Mg3Ir4Si in Fmmm / r2SCAN meta-GGA / density of states within about 0.4 eV of the Fermi energy: 0.336 states/eV per atom